According to HSE06, Ca4ScGa3O10 [P2_1/c, no. 14] has a calculated least direct gap of 4.15 eV, a density of 4.21 g/cm³ and an energy above competing phases of 22 meV/atom.